Computed values

LDA predicts that MgTiCuZn (space group F-43m) (+2% biaxial strain in the (110) plane) has a calculated band gap of 0.00 eV.